First-principles data

When Zn on Al(111) in pseudomorphic registry is calculated with PBEsol (remark: the same calculation in r2SCAN+rVV10 missed its lab check on wetting), the differential formation energy per atom of monolayer 1, unstrained bulk metal reference (wetting if negative) is -0.01 eV, the film growth energy per atom for monolayer 2, referenced to the relaxed bulk metal is 0.05 eV, the film growth energy per atom for monolayer 3, referenced to the relaxed bulk metal is 0.02 eV, the surface energy change Δγ at 1 ML, with the film metal referenced to its bulk is -0.03 J/m2, the Eb(1 ML) = (E_slab + N E_atom − EML/slab)/N is 1.59 eV and the overlayer-to-subsurface energy difference per atom, E_sub − E_surf, for the first ML capped by one substrate layer is 0.06 eV.
When Ti on W(110) in pseudomorphic registry is calculated with r2SCAN+rVV10 (remark: this method missed its lab check on wetting), the differential formation energy per atom of monolayer 1, unstrained bulk metal reference (wetting if negative) is -0.75 eV, the film growth energy per atom for monolayer 2, referenced to the relaxed bulk metal is 0.04 eV, the film growth energy per atom for monolayer 3, referenced to the relaxed bulk metal is 0.09 eV, the surface energy change Δγ at 1 ML, with the film metal referenced to its bulk is -1.70 J/m2, the Eb(1 ML) = (E_slab + N E_atom − EML/slab)/N is 5.63 eV and the overlayer-to-subsurface energy difference per atom, E_sub − E_surf, for the first ML capped by one substrate layer is 0.52 eV.
When Rh on Os(0001) in pseudomorphic registry is calculated with PBEsol (remark: the same calculation in r2SCAN+rVV10 missed its lab check on wetting), the differential formation energy per atom of monolayer 1, unstrained bulk metal reference (wetting if negative) is -0.39 eV, the film growth energy per atom for monolayer 2, referenced to the relaxed bulk metal is 0.06 eV, the film growth energy per atom for monolayer 3, referenced to the relaxed bulk metal is 0.07 eV, the surface energy change Δγ at 1 ML, with the film metal referenced to its bulk is -0.97 J/m2, the Eb(1 ML) = (E_slab + N E_atom − EML/slab)/N is 7.07 eV and the overlayer-to-subsurface energy difference per atom, E_sub − E_surf, for the first ML capped by one substrate layer is 0.58 eV.
We ran r2SCAN+rVV10 on Re on Pd(111) in pseudomorphic registry (remark: this method missed its lab check on wetting; the slab's magnetism may be an artefact) and found that its differential formation energy per atom of monolayer 1, unstrained bulk metal reference (wetting if negative) is 0.84 eV, its film growth energy per atom for monolayer 2, referenced to the relaxed bulk metal is -0.38 eV, its film growth energy per atom for monolayer 3, referenced to the relaxed bulk metal is 0.09 eV, its surface energy change Δγ at 1 ML, with the film metal referenced to its bulk is 2.06 J/m2, its Eb(1 ML) = (E_slab + N E_atom − EML/slab)/N is 7.12 eV and its overlayer-to-subsurface energy difference per atom, E_sub − E_surf, for the first ML capped by one substrate layer is -0.78 eV.
We ran RPBE on Os on Mg(0001) in pseudomorphic registry (remark: the same calculation in r2SCAN+rVV10 missed its lab check on wetting) and found that its differential formation energy per atom of monolayer 1, unstrained bulk metal reference (wetting if negative) is 2.69 eV, its film growth energy per atom for monolayer 2, referenced to the relaxed bulk metal is 0.77 eV, its film growth energy per atom for monolayer 3, referenced to the relaxed bulk metal is 0.80 eV, its surface energy change Δγ at 1 ML, with the film metal referenced to its bulk is 4.78 J/m2, its Eb(1 ML) = (E_slab + N E_atom − EML/slab)/N is 4.90 eV and its overlayer-to-subsurface energy difference per atom, E_sub − E_surf, for the first ML capped by one substrate layer is -1.28 eV.
We ran rev-vdW-DF2 on a pseudomorphic Ta film on TiN(111), with the next N layer fully replaced by O (remark: the same calculation in r2SCAN+rVV10 missed its lab check on wetting; an idealized termination) and found that its differential formation energy per atom of monolayer 1, unstrained bulk metal reference (wetting if negative) is 1.31 eV, its film growth energy per atom for monolayer 2, referenced to the relaxed bulk metal is -0.01 eV, its film growth energy per atom for monolayer 3, referenced to the relaxed bulk metal is 0.07 eV, its surface energy change Δγ at 1 ML, with the film metal referenced to its bulk is 2.72 J/m2 and its Eb(1 ML) = (E_slab + N E_atom − EML/slab)/N is 6.94 eV.
We ran PBEsol on Ag on Os(0001) in pseudomorphic registry (remark: the same calculation in r2SCAN+rVV10 missed its lab check on wetting) and found that its differential formation energy per atom of monolayer 1, unstrained bulk metal reference (wetting if negative) is -0.33 eV, its film growth energy per atom for monolayer 2, referenced to the relaxed bulk metal is 0.00 eV, its film growth energy per atom for monolayer 3, referenced to the relaxed bulk metal is 0.07 eV, its surface energy change Δγ at 1 ML, with the film metal referenced to its bulk is -0.82 J/m2, its Eb(1 ML) = (E_slab + N E_atom − EML/slab)/N is 3.42 eV and its overlayer-to-subsurface energy difference per atom, E_sub − E_surf, for the first ML capped by one substrate layer is 1.70 eV.
We ran RPBE on Au on Pt(111) in pseudomorphic registry (remark: the same calculation in r2SCAN+rVV10 missed its lab check on wetting) and found that its differential formation energy per atom of monolayer 1, unstrained bulk metal reference (wetting if negative) is -0.26 eV, its film growth energy per atom for monolayer 2, referenced to the relaxed bulk metal is -0.03 eV, its film growth energy per atom for monolayer 3, referenced to the relaxed bulk metal is 0.04 eV, its surface energy change Δγ at 1 ML, with the film metal referenced to its bulk is -0.60 J/m2, its Eb(1 ML) = (E_slab + N E_atom − EML/slab)/N is 2.72 eV and its overlayer-to-subsurface energy difference per atom, E_sub − E_surf, for the first ML capped by one substrate layer is 0.28 eV.
We ran r2SCAN+rVV10 on pseudomorphic Os on monolayer h-BN (remark: this method missed its lab check on wetting) and found that its differential formation energy per atom of monolayer 1, unstrained bulk metal reference (wetting if negative) is 2.63 eV, its film growth energy per atom for monolayer 2, referenced to the relaxed bulk metal is 0.57 eV, its film growth energy per atom for monolayer 3, referenced to the relaxed bulk metal is 0.97 eV, its surface energy change Δγ at 1 ML, with the film metal referenced to its bulk is 7.78 J/m2 and its Eb(1 ML) = (E_slab + N E_atom − EML/slab)/N is 5.94 eV.
When a coherently strained Cu film on clean W-terminated WC(0001) is calculated with r2SCAN+rVV10 (remark: this method missed its lab check on wetting), the differential formation energy per atom of monolayer 1, unstrained bulk metal reference (wetting if negative) is -0.09 eV, the film growth energy per atom for monolayer 2, referenced to the relaxed bulk metal is 0.08 eV, the film growth energy per atom for monolayer 3, referenced to the relaxed bulk metal is 0.30 eV, the surface energy change Δγ at 1 ML, with the film metal referenced to its bulk is -0.20 J/m2 and the Eb(1 ML) = (E_slab + N E_atom − EML/slab)/N is 4.23 eV.
We ran RPBE on pseudomorphic Fe on Mo(110) (remark: the same calculation in r2SCAN+rVV10 missed its lab check on wetting) and found that its differential formation energy per atom of monolayer 1, unstrained bulk metal reference (wetting if negative) is -0.04 eV, its film growth energy per atom for monolayer 2, referenced to the relaxed bulk metal is 0.03 eV, its film growth energy per atom for monolayer 3, referenced to the relaxed bulk metal is 0.17 eV, its surface energy change Δγ at 1 ML, with the film metal referenced to its bulk is -0.10 J/m2, its Eb(1 ML) = (E_slab + N E_atom − EML/slab)/N is 4.31 eV and its overlayer-to-subsurface energy difference per atom, E_sub − E_surf, for the first ML capped by one substrate layer is 0.42 eV.
We ran RPBE on pseudomorphic Rh on Fe(100) (remark: the same calculation in r2SCAN+rVV10 missed its lab check on wetting) and found that its differential formation energy per atom of monolayer 1, unstrained bulk metal reference (wetting if negative) is -0.36 eV, its film growth energy per atom for monolayer 2, referenced to the relaxed bulk metal is 0.39 eV, its film growth energy per atom for monolayer 3, referenced to the relaxed bulk metal is -0.01 eV, its surface energy change Δγ at 1 ML, with the film metal referenced to its bulk is -0.70 J/m2, its Eb(1 ML) = (E_slab + N E_atom − EML/slab)/N is 5.35 eV and its overlayer-to-subsurface energy difference per atom, E_sub − E_surf, for the first ML capped by one substrate layer is 0.22 eV.
When Ti on Os(0001) in pseudomorphic registry is calculated with PBEsol (remark: the same calculation in r2SCAN+rVV10 missed its lab check on wetting), the differential formation energy per atom of monolayer 1, unstrained bulk metal reference (wetting if negative) is -0.48 eV, the film growth energy per atom for monolayer 2, referenced to the relaxed bulk metal is 0.03 eV, the film growth energy per atom for monolayer 3, referenced to the relaxed bulk metal is 0.15 eV, the surface energy change Δγ at 1 ML, with the film metal referenced to its bulk is -1.20 J/m2, the Eb(1 ML) = (E_slab + N E_atom − EML/slab)/N is 6.31 eV and the overlayer-to-subsurface energy difference per atom, E_sub − E_surf, for the first ML capped by one substrate layer is -0.19 eV.
When pseudomorphic W on Pd(111) is calculated with rev-vdW-DF2 (remark: the same calculation in r2SCAN+rVV10 missed its lab check on wetting), the differential formation energy per atom of monolayer 1, unstrained bulk metal reference (wetting if negative) is 0.69 eV, the film growth energy per atom for monolayer 2, referenced to the relaxed bulk metal is 0.27 eV, the film growth energy per atom for monolayer 3, referenced to the relaxed bulk metal is 0.39 eV, the surface energy change Δγ at 1 ML, with the film metal referenced to its bulk is 1.65 J/m2, the Eb(1 ML) = (E_slab + N E_atom − EML/slab)/N is 8.05 eV and the overlayer-to-subsurface energy difference per atom, E_sub − E_surf, for the first ML capped by one substrate layer is -0.92 eV.
We ran rev-vdW-DF2 on pseudomorphic Ru on fcc Co(100) (remark: the same calculation in r2SCAN+rVV10 missed its lab check on wetting) and found that its differential formation energy per atom of monolayer 1, unstrained bulk metal reference (wetting if negative) is 0.49 eV, its film growth energy per atom for monolayer 2, referenced to the relaxed bulk metal is 0.62 eV, its film growth energy per atom for monolayer 3, referenced to the relaxed bulk metal is 0.47 eV, its surface energy change Δγ at 1 ML, with the film metal referenced to its bulk is 1.29 J/m2, its Eb(1 ML) = (E_slab + N E_atom − EML/slab)/N is 6.67 eV and its overlayer-to-subsurface energy difference per atom, E_sub − E_surf, for the first ML capped by one substrate layer is 0.18 eV.
When Cu on Mo(110) in pseudomorphic registry is calculated with RPBE (remark: the same calculation in r2SCAN+rVV10 missed its lab check on wetting), the differential formation energy per atom of monolayer 1, unstrained bulk metal reference (wetting if negative) is -0.27 eV, the film growth energy per atom for monolayer 2, referenced to the relaxed bulk metal is 0.08 eV, the film growth energy per atom for monolayer 3, referenced to the relaxed bulk metal is 0.13 eV, the surface energy change Δγ at 1 ML, with the film metal referenced to its bulk is -0.61 J/m2, the Eb(1 ML) = (E_slab + N E_atom − EML/slab)/N is 3.31 eV and the overlayer-to-subsurface energy difference per atom, E_sub − E_surf, for the first ML capped by one substrate layer is 1.13 eV.
When Ru on V(100) in pseudomorphic registry is calculated with RPBE (remark: the same calculation in r2SCAN+rVV10 missed its lab check on wetting; the slab's magnetism may be an artefact), the differential formation energy per atom of monolayer 1, unstrained bulk metal reference (wetting if negative) is -0.76 eV, the film growth energy per atom for monolayer 2, referenced to the relaxed bulk metal is 1.01 eV, the film growth energy per atom for monolayer 3, referenced to the relaxed bulk metal is 0.19 eV, the surface energy change Δγ at 1 ML, with the film metal referenced to its bulk is -1.33 J/m2, the Eb(1 ML) = (E_slab + N E_atom − EML/slab)/N is 6.73 eV and the overlayer-to-subsurface energy difference per atom, E_sub − E_surf, for the first ML capped by one substrate layer is 0.05 eV.
When pseudomorphic Zn on Pd(111) is calculated with rev-vdW-DF2 (remark: the same calculation in r2SCAN+rVV10 missed its lab check on wetting), the differential formation energy per atom of monolayer 1, unstrained bulk metal reference (wetting if negative) is -0.76 eV, the film growth energy per atom for monolayer 2, referenced to the relaxed bulk metal is -0.09 eV, the film growth energy per atom for monolayer 3, referenced to the relaxed bulk metal is -0.01 eV, the surface energy change Δγ at 1 ML, with the film metal referenced to its bulk is -1.83 J/m2, the Eb(1 ML) = (E_slab + N E_atom − EML/slab)/N is 1.86 eV and the overlayer-to-subsurface energy difference per atom, E_sub − E_surf, for the first ML capped by one substrate layer is -0.40 eV.
When Au on Pd(100) in pseudomorphic registry is calculated with PBEsol (remark: the same calculation in r2SCAN+rVV10 missed its lab check on wetting; the program warned about an electronic state), the differential formation energy per atom of monolayer 1, unstrained bulk metal reference (wetting if negative) is -0.45 eV, the film growth energy per atom for monolayer 2, referenced to the relaxed bulk metal is 0.00 eV, the surface energy change Δγ at 1 ML, with the film metal referenced to its bulk is -0.95 J/m2, the Eb(1 ML) = (E_slab + N E_atom − EML/slab)/N is 4.18 eV and the overlayer-to-subsurface energy difference per atom, E_sub − E_surf, for the first ML capped by one substrate layer is 0.33 eV.
When pseudomorphic Pd on Pt(110) is calculated with PBEsol (remark: the same calculation in r2SCAN+rVV10 missed its lab check on wetting), the differential formation energy per atom of monolayer 1, unstrained bulk metal reference (wetting if negative) is -0.30 eV, the film growth energy per atom for monolayer 2, referenced to the relaxed bulk metal is 0.03 eV, the film growth energy per atom for monolayer 3, referenced to the relaxed bulk metal is 0.03 eV, the surface energy change Δγ at 1 ML, with the film metal referenced to its bulk is -0.44 J/m2, the Eb(1 ML) = (E_slab + N E_atom − EML/slab)/N is 4.74 eV and the overlayer-to-subsurface energy difference per atom, E_sub − E_surf, for the first ML capped by one substrate layer is 0.27 eV.
When Re on Rh(110) in pseudomorphic registry is calculated with rev-vdW-DF2 (remark: the same calculation in r2SCAN+rVV10 missed its lab check on wetting), the differential formation energy per atom of monolayer 1, unstrained bulk metal reference (wetting if negative) is 0.47 eV, the film growth energy per atom for monolayer 2, referenced to the relaxed bulk metal is 0.04 eV, the film growth energy per atom for monolayer 3, referenced to the relaxed bulk metal is -0.01 eV, the surface energy change Δγ at 1 ML, with the film metal referenced to its bulk is 0.74 J/m2, the Eb(1 ML) = (E_slab + N E_atom − EML/slab)/N is 7.61 eV and the overlayer-to-subsurface energy difference per atom, E_sub − E_surf, for the first ML capped by one substrate layer is -0.83 eV.
When pseudomorphic Os on bare TiN(111), ending in Ti is calculated with PBEsol (remark: the same calculation in r2SCAN+rVV10 missed its lab check on wetting; the slab's magnetism may be an artefact), the differential formation energy per atom of monolayer 1, unstrained bulk metal reference (wetting if negative) is 0.34 eV, the film growth energy per atom for monolayer 2, referenced to the relaxed bulk metal is 0.91 eV, the film growth energy per atom for monolayer 3, referenced to the relaxed bulk metal is 0.39 eV, the surface energy change Δγ at 1 ML, with the film metal referenced to its bulk is 0.70 J/m2 and the Eb(1 ML) = (E_slab + N E_atom − EML/slab)/N is 9.12 eV.
We ran rev-vdW-DF2 on Au on Zn(0001) in pseudomorphic registry (remark: the same calculation in r2SCAN+rVV10 missed its lab check on wetting) and found that its differential formation energy per atom of monolayer 1, unstrained bulk metal reference (wetting if negative) is 0.24 eV, its surface energy change Δγ at 1 ML, with the film metal referenced to its bulk is 0.64 J/m2, its Eb(1 ML) = (E_slab + N E_atom − EML/slab)/N is 3.13 eV and its overlayer-to-subsurface energy difference per atom, E_sub − E_surf, for the first ML capped by one substrate layer is -0.03 eV.
When pseudomorphic Pt on bare TiC(100) is calculated with PBEsol (remark: the same calculation in r2SCAN+rVV10 missed its lab check on wetting), the differential formation energy per atom of monolayer 1, unstrained bulk metal reference (wetting if negative) is 0.33 eV, the film growth energy per atom for monolayer 2, referenced to the relaxed bulk metal is 0.01 eV, the film growth energy per atom for monolayer 3, referenced to the relaxed bulk metal is 0.18 eV and the surface energy change Δγ at 1 ML, with the film metal referenced to its bulk is 0.57 J/m2.
When pseudomorphic Rh on Al(111) is calculated with PBEsol (remark: the same calculation in r2SCAN+rVV10 missed its lab check on wetting), the differential formation energy per atom of monolayer 1, unstrained bulk metal reference (wetting if negative) is -0.42 eV, the film growth energy per atom for monolayer 2, referenced to the relaxed bulk metal is 0.64 eV, the film growth energy per atom for monolayer 3, referenced to the relaxed bulk metal is 0.07 eV, the surface energy change Δγ at 1 ML, with the film metal referenced to its bulk is -0.98 J/m2, the Eb(1 ML) = (E_slab + N E_atom − EML/slab)/N is 7.10 eV and the overlayer-to-subsurface energy difference per atom, E_sub − E_surf, for the first ML capped by one substrate layer is -0.99 eV.
When V on Mo(100) in pseudomorphic registry is calculated with r2SCAN+rVV10 (remark: this method missed its lab check on wetting; the slab's magnetism may be an artefact), the differential formation energy per atom of monolayer 1, unstrained bulk metal reference (wetting if negative) is -0.74 eV, the film growth energy per atom for monolayer 2, referenced to the relaxed bulk metal is 0.03 eV, the film growth energy per atom for monolayer 3, referenced to the relaxed bulk metal is -0.06 eV, the surface energy change Δγ at 1 ML, with the film metal referenced to its bulk is -1.20 J/m2, the Eb(1 ML) = (E_slab + N E_atom − EML/slab)/N is 5.65 eV and the overlayer-to-subsurface energy difference per atom, E_sub − E_surf, for the first ML capped by one substrate layer is 0.43 eV.
We ran PBEsol on Zn on Rh(110) in pseudomorphic registry (remark: the same calculation in r2SCAN+rVV10 missed its lab check on wetting) and found that its differential formation energy per atom of monolayer 1, unstrained bulk metal reference (wetting if negative) is -1.39 eV, its film growth energy per atom for monolayer 2, referenced to the relaxed bulk metal is -0.01 eV, its film growth energy per atom for monolayer 3, referenced to the relaxed bulk metal is -0.11 eV, its surface energy change Δγ at 1 ML, with the film metal referenced to its bulk is -2.20 J/m2, its Eb(1 ML) = (E_slab + N E_atom − EML/slab)/N is 2.97 eV and its overlayer-to-subsurface energy difference per atom, E_sub − E_surf, for the first ML capped by one substrate layer is 0.74 eV.
We ran rev-vdW-DF2 on Cu on Ag(110) in pseudomorphic registry (remark: the same calculation in r2SCAN+rVV10 missed its lab check on wetting) and found that its differential formation energy per atom of monolayer 1, unstrained bulk metal reference (wetting if negative) is 0.43 eV, its surface energy change Δγ at 1 ML, with the film metal referenced to its bulk is 0.58 J/m2, its Eb(1 ML) = (E_slab + N E_atom − EML/slab)/N is 3.16 eV and its overlayer-to-subsurface energy difference per atom, E_sub − E_surf, for the first ML capped by one substrate layer is -0.02 eV.
When pseudomorphic Pd on Cu(110) is calculated with RPBE (remark: the same calculation in r2SCAN+rVV10 missed its lab check on wetting; this method wrongly makes the bulk metal magnetic), the differential formation energy per atom of monolayer 1, unstrained bulk metal reference (wetting if negative) is -0.17 eV, the film growth energy per atom for monolayer 2, referenced to the relaxed bulk metal is 0.14 eV, the film growth energy per atom for monolayer 3, referenced to the relaxed bulk metal is 0.13 eV and the surface energy change Δγ at 1 ML, with the film metal referenced to its bulk is -0.28 J/m2.
We ran rev-vdW-DF2 on pseudomorphic Ag on monolayer WS2 (remark: the same calculation in r2SCAN+rVV10 missed its lab check on wetting) and found that its differential formation energy per atom of monolayer 1, unstrained bulk metal reference (wetting if negative) is 0.83 eV, its film growth energy per atom for monolayer 2, referenced to the relaxed bulk metal is 0.16 eV, its film growth energy per atom for monolayer 3, referenced to the relaxed bulk metal is 0.03 eV, its surface energy change Δγ at 1 ML, with the film metal referenced to its bulk is 1.52 J/m2 and its Eb(1 ML) = (E_slab + N E_atom − EML/slab)/N is 1.94 eV.
When an epitaxial V film lattice-matched in plane to fcc Co(110) is calculated with RPBE (remark: the same calculation in r2SCAN+rVV10 missed its lab check on wetting), the differential formation energy per atom of monolayer 1, unstrained bulk metal reference (wetting if negative) is 0.12 eV, the film growth energy per atom for monolayer 2, referenced to the relaxed bulk metal is 0.25 eV, the film growth energy per atom for monolayer 3, referenced to the relaxed bulk metal is 0.13 eV, the surface energy change Δγ at 1 ML, with the film metal referenced to its bulk is 0.22 J/m2, the Eb(1 ML) = (E_slab + N E_atom − EML/slab)/N is 4.71 eV and the overlayer-to-subsurface energy difference per atom, E_sub − E_surf, for the first ML capped by one substrate layer is -0.09 eV.
When Rh on V(100) in pseudomorphic registry is calculated with RPBE (remark: the same calculation in r2SCAN+rVV10 missed its lab check on wetting; the slab's magnetism may be an artefact), the differential formation energy per atom of monolayer 1, unstrained bulk metal reference (wetting if negative) is -1.24 eV, the film growth energy per atom for monolayer 2, referenced to the relaxed bulk metal is 0.78 eV, the film growth energy per atom for monolayer 3, referenced to the relaxed bulk metal is 0.10 eV, the surface energy change Δγ at 1 ML, with the film metal referenced to its bulk is -2.17 J/m2, the Eb(1 ML) = (E_slab + N E_atom − EML/slab)/N is 6.22 eV and the overlayer-to-subsurface energy difference per atom, E_sub − E_surf, for the first ML capped by one substrate layer is 0.52 eV.